First-principles data

[r2SCAN] RuCo₄Ni(010) [Amm2], t_film = 5.0 Å: magnetic moment = 1.71 μB/atom
[HSE06] TiNb₅W₂Co₄ [I4/mmm] (remark: doubtful: it includes the strain energy of another functional's geometry): formation energy = -0.21 eV/atom
[PBEsol] La₃SnSb₂ [Immm]: bulk modulus = 55 GPa
[PBEsol] PtCu(110) [Pmc2₁], t_film = 7.9 Å: work function = 5.10 eV
[HISS] ordered Cs₀.₅Rb₀.₅ZnP(112̄0) [P3̄m1], t_film = 8.1 Å: calculated smallest direct gap = 2.200 eV
[PBEsol] Y₃AuAl₃Ge₂(101̄0) [P6̄2m], t_film = 12.1 Å: work function = 2.97 eV
[r2SCAN] Zr₂BiAs [P6₃/mmc], Pb dopant on a Bi site (Pb_Bi), 1-in-8 replacement: lattice constant a = 3.958 Å, lattice constant c = 13.63 Å, mean distance from the doped site to its 6 nearest neighbours = 3.019 Å, change in volume per atom = -0.105 %
[r2SCAN] Hg₃Zn₄S₇ [I4̄m2], neutral S monovacancy (V_S) (site 3 of 4), 28 atoms/cell: mean outward shift of the defect site's first shell of neighbours = -0.176 Å, largest shift of a host atom = 1.486 Å
[OFR2] Ba₄SbTe₂Br [I4/mmm]: formation energy = -1.85 eV/atom
[HSE06] Cd7HgSe7Te [P3m1]: calculated widest gap near the Fermi level = 0.662 eV, calculated gap between filled and empty levels = 0.662 eV
[SevenNet-0 (machine-learned potential)] AgCu₂O₄ [C2/c], N dopant on an O site (N_O), 1-in-16 replacement: substitution energy = 3.31 eV
[r2SCAN] Pb₃Sn₃S₄Se₂ [P1̄], neutral antisite Sn on the Pb sublattice (Sn_Pb) (site 1 of 2), 36 atoms/cell: mean outward shift of the defect site's first shell of neighbours = -0.036 Å